Computed values

reaction TiCpCl3* + Si* → TiCpCl2* + SiCl* on Si-terminated C54-TiSi2(111) precovered with 8.8 Si per nm², surface cell area 1.82 nm²
functional: r2SCAN+rVV10//rev-vdW-DF2
remark: the same calculation in rev-vdW-DF2 missed its lab check on clean surfaces' barriers; the saddle has no imaginary mode on a rigid slab; the surface itself rearranges; the search may have missed a lower arrangement of the layer
activation barrier with respect to the separately adsorbed reactants: 1.26 eV

the reaction MoBr4* + H* → MoBr3* + HBr* on Si-terminated tetragonal MoSi2(112) precovered with 7.3 H per nm², 1.24 nm² cell
functional: r2SCAN+rVV10//rev-vdW-DF2
remark: the same calculation in rev-vdW-DF2 missed its lab check on clean surfaces' barriers; the surface itself rearranges; the layer rearranges into a higher form than its reference, and a lower one may exist; only an estimate, as no saddle converged
activation barrier with respect to the separately adsorbed reactants: 2.17 eV

hydrogenation of the surface acac ligand to Hacac* by CH3OH*, leaving CH3O*, on Ir(100), Hacac: acetylacetone (enol), acac: acetylacetonate
functional: r2SCAN+rVV10//rev-vdW-DF2
remark: the same calculation in rev-vdW-DF2 missed its lab check; close to its periodic image, so may depend on the cell's size
activation barrier with respect to the separately adsorbed reactants: 0.54 eV

Rh(CH2CHCH2)3* + H* -> Rh(CH2CHCH2)2* + CH3CHCH2* on Rh (111)
functional: rev-vdW-DF2
remark: this method missed its lab check; the barrier may be far too high, as the path may not begin at the reactant's lowest pose; only an estimate, as no saddle converged
activation barrier with respect to the separately adsorbed reactants: 0.85 eV

the reaction Ni(tmeda)Cl2* + Al(CH3)2Cl* → Ni(tmeda)Cl* + Al(CH3)2Cl2* on Al-terminated Ni2Al3(10-11), tmeda: tetramethylethylenediamine
functional: RPBE//rev-vdW-DF2
remark: only an estimate, as no saddle converged; further bonds break past the saddle
activation barrier with respect to the separately adsorbed reactants: 0.62 eV

Al(CH3)2BrCl* + ZrBr3* → Zr(CH3)Br3* + Al(CH3)BrCl* over Al-terminated ZrAl3(110) in the D0_23 structure
functional: rev-vdW-DF2
remark: this method missed its lab check; further bonds break past the saddle
activation barrier with respect to the separately adsorbed reactants: 1.36 eV

reaction AlH3Cl* + NiCl* → AlH2Cl* + NiHCl* on the Al-terminated NiAl(100) surface
functional: RPBE//rev-vdW-DF2
activation barrier with respect to the separately adsorbed reactants: 0.68 eV

reaction Sc(Me-amd)Cp2* + H* → Sc(Me-amd)(Cp)* + CpH* on Sc/Si-terminated ScSi(010) (axes c < a < b), Me-amd: N,N'-dimethylacetamidinate
functional: RPBE//rev-vdW-DF2
remark: an adsorbate's ring lies on the surface, and has nearly left its metal; the path may rise further; only an estimate, as no saddle converged
activation barrier with respect to the separately adsorbed reactants: 2.31 eV